Simulation summary

Compound & Case & Theory & Remark & Result \\
\hline
non-crystalline InGaZnO$_4$ & O atom (neighbours In at 2.06 Å (which has 4 O), In at 2.07 Å (4 O), In at 2.17 Å (6 O); 2.48 Å from the defect) at an O vacancy (charge +2; the missing O was bonded to 3 In; nearest metals In at 2.1 Å, In at 2.2 Å, In at 2.4 Å, Ga at 3.2 Å and In at 3.3 Å) & LAK ΔSCF on r²SCAN geometries & not checked against measurements; a learned potential made the glass; without the cell's charged background, about 0.2 eV higher per unit of positive charge & O 1s BE shift vs. mean O BE of the defect-free film 0.24 eV \\
c-boron nitride & Ag-for-B substitution & HSE06 & this charge state isn't settled & nearest-neighbour Ag–N distance, charge state +1 1.91 Å; Ag off-site displacement, q = +1 0.01 Å; nearest-neighbour Ag–N distance, charge state 0 1.91 Å; Ag off-site displacement, q = 0 0.05 Å; nearest-neighbour Ag–N distance, charge state -1 1.91 Å; Ag off-site displacement, q = -1 0.02 Å \\